isolated Ni adatom on Nb(110) / r2SCAN+rVV10 / closest Nb separation at the energetically most favourable adsorption site 2.43 Å / adsorption height at the most stable site, measured from the clean surface's topmost atom 1.75 Å / net atomic charge from Bader analysis at the most stable site -0.64 e / absolute Hirshfeld spin moment of the adatom at its most stable site 0.00 μB